Calculated properties

Crystal  Space group  Method  Remark  Formation enthalpy [eV atom⁻¹]  expt.
TiTaFeRh  F-43m  GGA-PBEsol  -  -0.4  -
Se2Te  C2, monoclinic  DFT-LDA  doubtful: it relaxed to a cell whose proportions differ from the given one's by over 8%  0.0  -
PtCu3Al4  Im-3m  OFR2  -  -0.4  -
rock-salt OSr  -  HSE06 hybrid DFT  -  -2.8  formation enthalpy = -3.1 eV/atom (298 K)
CdLi2Si  Fm-3m, cubic  rVV10  -  -0.1  -
SrAuSe2  C2/m  MACE-MPA-0 (machine-learned potential)  -  -1.0  -
Ba5Hf4Te13  I4/mmm  r2SCAN meta-GGA  -  -1.4  -
AgBi2Cu4Ni  Pm, monoclinic  PET-OMat-S (machine-learned potential)  -  0.1  -